Simulation summary

Crystal; Space group; Case; Functional; Remark; Vacuum work function [eV]
(112̄0)-oriented SrAu₆Ge surface; R3̄m; 13.7 Å film; GGA-PBEsol; -; 4.85
HfTi₂Te₆; P3̄1m; 2D form, 4 layers; HSE06+D3(BJ); doubtful; 4.79
(100)-oriented NbWMo₂ surface; Immm; 7.9 Å film; optB88-vdW; -; 4.03
(0001)-oriented PtCu₃ surface; P6₃/mmc; 4.2 Å film; LDA; -; 5.43
(100)-oriented V₃Mo₈ surface; C2/m; 9.4 Å film; r2SCAN+SOC; -; 4.32
Ba3Ca; P4/mmm; (110) surface, 16.9 Å film; optB88-vdW; -; 2.68
In₂AuCoSb₂; -; (112̄0)-cut slab, about 9 Å thick (on the ordered crystal's own axes), with Sn for the outermost In; rev-vdW-DF2; -; 4.63
(110)-oriented TaV₄Mo₅ surface; P4/mmm; 8.7 Å film; GGA-PBEsol; -; 4.66